Simulation summary

1. Li2LaGaS4 (I-42m): DFT-HSE06 cell volume per atom 19.9 Å^3/atom
2. KNaNi2O4 (C2/m): DFT-HSE06 cell volume per atom 10.7 Å^3/atom
3. MnNiSn (F-43m): DFT-r2SCAN cell volume per atom 17.1 Å^3/atom
4. Ca3Sb2 (P-3m1): DFT-HSE06 cell volume per atom 34.1 Å^3/atom
5. BeGeN2 (Pmc2_1): HSEsol cell volume per atom 9.0 Å^3/atom
6. Mg4CrS5 (Cc): DFT-r2SCAN cell volume per atom 17.3 Å^3/atom
7. KNa3Ta4Si8O28 (P1): DFT-r2SCAN cell volume per atom 12.8 Å^3/atom
8. Cs2GeTe3 (C2/m): r2SCAN+rVV10 cell volume per atom 44.2 Å^3/atom